Formula	Space group	Case	Functional	Surface energy per unit area [J/m^2]
Ga2Fe3Mn3	Pmmm	(010)-oriented surface	r2SCAN meta-GGA	1.89
Sc2SeS2	Immm	(011)-oriented surface	r2SCAN meta-GGA	0.41